Simulation summary

binary-encounter-Bethe (BEB) theory on Hartree-Fock orbitals with an ωB97M-V threshold run on gaseous NiCl2(cod), name: dichloro(1,5-cyclooctadiene)nickel (remark: not checked against measurements; Hartree-Fock's electronic state may differ from DFT's) finished: maximum total electron-impact ionization cross section = 26.5 Å², E(σ_max) for electron-impact ionization = 77 eV
r2SCAN ΔSCF run on amorphous InGaO_x (In/Ga = 1/1), In atom (neighbours O at 2.03, 2.06, 2.15, 2.17 and 2.21 Å; nearest metal Ga at 3.17 Å), defect-free, quenched sample 1 (remark: not checked against measurements; a learned potential made the glass) finished: ΔBE(In 3d) relative to the In mean in the defect-free film = -0.11 eV
rev-vdW-DF2//r2SCAN+rVV10 run on alpha-cristobalite SiO₂ (101) surface, single silanol coverage 4.9 /nm², reaction O-Mg(C5H5)* + H2O → O-Mg(OH)* + CpH (co-reactant's ligand exchange; following O-H* + MgCp2 → O-Mg(C5H5)* + CpH; the grafted Mg is bonded to one O and one OH of the surface), 1.63 nm² cell (remark: r2SCAN+rVV10 missed its lab check on barriers) finished: ΔE‡ (from the adsorbed state) = 0.55 eV, transition-state energy relative to the separated reactants = -0.38 eV, Eb,rev referenced to the adsorbed products = 0.43 eV, overall kinetic barrier for reaction and desorption (largest cumulative climb between any state and a later one) = 0.72 eV
rev-vdW-DF2//r2SCAN+rVV10 run on initially bare Cu(100), after adsorbing 11.8 O per nm², removal of one surface atom as CuO(g), 1.01 nm² cell (remark: not checked against measurements; a rebuilt layer, which a real surface needn't reach; an upper bound) finished: lowest-energy removal cost among the sites examined, any ligands taken off the surface = 5.17 eV
optB88-vdW//rev-vdW-DF2 run on CH₃C(CH)CH₂ bound to the silicon-terminated (101̄1) face of hexagonal-phase MoSi₂ (remark: the same calculation in rev-vdW-DF2 missed its lab check) finished: energy of formation from CH₄(g) and H₂(g) = 2.69 eV
transition-state theory on ωB97M-V//r2SCAN+rVV10 run on amorphous Si₃N₄ film surface with NH₂ and NH site densities of 4.3 and 4.3 nm⁻², respectively, reaction [C5H9O2]* + Ru(EtCp)2 → EtCp* + [C5H9O2]Ru(EtCp) (Ru(EtCp)2 = bis(ethylcyclopentadienyl)ruthenium) at a full inhibitor layer of pivalic acid (bound by tBuCOOH + NH2* → C5H9O2* + NH3; 3.4 per nm²), 1.16 nm² cell, gas at 10 Pa (remark: not checked against measurements; from a constrained structure, not a true saddle; its edge-sharing tetrahedra may be unusually reactive; one patch of a glass that a learned potential made; other bonds change too; the final products' energy is unknown; the slab has a lower form; with estimated vibrations) finished: log10(net TOF / s⁻¹) at 150 °C, without competing reactions = -105.3, log10(net TOF / s⁻¹) at 250 °C, without competing reactions = -85.5, log10(net TOF / s⁻¹) at 350 °C, without competing reactions = -72.0
ωB97M-V//r2SCAN+rVV10 run on Co(CO)3(NO) adsorbed on Si(100)-(2×1), with one H on each dimer atom, coverage 0.85 per nm², reacted: 1 of its O on 1 Si, its N on 1 Si, inserted into a surface bond, and in the surface 1 Si-Si bond opened (remark: not checked against measurements; other products may be lower) finished: adsorption energy of the reacted state relative to the gas-phase molecule (negative if exothermic) = -1.32 eV
HSE06 on r2SCAN geometries run on amorphous multicomponent oxide with In, Ga and Zn cations in a mole ratio of 2:1:2, Ga atom (bonded to 5 O; to 4 O without the defect; 2.48 Å from the defect) at interstitial H (charge -1; as a hydroxyl; nearest metals Ga at 2.5 Å, Ga at 2.6 Å, Zn at 2.7 Å, Zn at 2.7 Å and Zn at 3.0 Å) (remark: such values missed their lab check; a learned potential made the glass; it may ionize in a larger cell; metals trap two of the electrons, and in HSE06 such forms are almost never as stable as charge +1; includes a lasting rearrangement of the glass) finished: C_Q (e²qQ/h) of ⁷¹Ga = 17.2 MHz